Calculated properties

With DFT (r2SCAN), we obtain for Cs4I3F (space group Pm-3m) (remark: doubtful: the cell and its end members may not have kept one structure) an energy of mixing from CsF and CsI in the Fm-3m structure of 145.8 meV/atom.